Calculated properties

pristine tungsten (110) substrate, surface W atom (bonded to 10 W, and to Al of the adsorbate; level with the adsorbate-free surface's top heavy atom; one of 2 alike) beside the adsorbed product of the step AlMe2(OiPr) → AlMe(OiPr)* + Me*, coverage = 0.88/nm2; r²SCAN on r²SCAN+rVV10 geometries (remark: the product may have lower forms); net Bader charge of the tungsten atom in the ground state -0.51 e; Bader charge on W in the core-hole state, including the charge of the hole -1.14 e; initial-state W 4f7/2 CLS range over like atoms (max − min) 0.20 eV